First-principles data

At the SCAN+rVV10 level, Cs2SiGeH6 in Pm shows a directionally averaged hole effective mass (harmonic mean) of 1.142 m_0.
According to HLE16, tetragonal As1 O8 Sb1 Sc1 Y1 in I-4m2, No. 119 has a directionally averaged hole effective mass (harmonic mean) of 4.277 m_0.
At the AM05+U level, rhombohedral Cd4 Se2 Te3 Zn1 in R3m, No. 160 (remark: doubtful: the gap is so narrow that the bands may be inverted) shows a directionally averaged hole effective mass (harmonic mean) of 0.122 m_0.
According to r²SCAN+D3(BJ), tetragonal F6 Fr3 La1 in I4/m, No. 87 has a directionally averaged hole effective mass (harmonic mean) of 1.335 m_0.
According to OFR2, cubic Ba4 O1 Te3 in Pm-3m, No. 221 has a directionally averaged hole effective mass (harmonic mean) of 1.267 m_0.
According to SCAN+rVV10, monoclinic Ga1 K1 S1 Se1 in C2/m, No. 12 (remark: doubtful) has a directionally averaged hole effective mass (harmonic mean) of 0.477 m_0.
According to DFT-LDA, rhombohedral Al1 Cd1 P1 S1 in R3m, No. 160 has a directionally averaged hole effective mass (harmonic mean) of 0.330 m_0, an arithmetic mean of the Voigt and Reuss shear moduli of 32.36 GPa, a Hill-averaged Young's modulus of 85.44 GPa, an elastic stiffness c11 of 126.3 GPa and an elastic stiffness c12 of 54.65 GPa.
At the MS0 level, cubic Se4 Sn1 Sr3 in Pm-3m, No. 221 shows a directionally averaged hole effective mass (harmonic mean) of 0.060 m_0.
According to r²SCAN+D4, triclinic F4 O4 P3 Sb1 in P1, No. 1 (remark: doubtful) has a directionally averaged hole effective mass (harmonic mean) of 2.073 m_0.
According to r2SCAN meta-GGA, trigonal Cd5 S1 Te5 Zn1 in P3m1, No. 156 has a directionally averaged hole effective mass (harmonic mean) of 0.270 m_0.
According to DFT (PBEsol), orthorhombic ordered Hf0.25Zr0.75O2 in C222, No. 21 (remark: doubtful) has a directionally averaged hole effective mass (harmonic mean) of 1.151 m_0.
At the DFT (PBEsol) level, orthorhombic Be1 Cd2 Se1 Te2 in Imm2, No. 44 shows a directionally averaged hole effective mass (harmonic mean) of 0.193 m_0, an arithmetic mean of the Voigt and Reuss shear moduli of 18.62 GPa, a Hill-averaged Young's modulus of 49.69 GPa, a polycrystalline Poisson's ratio ν (Hill average) of 0.335 and an isotropic aggregate V_P of 3.635 km/s.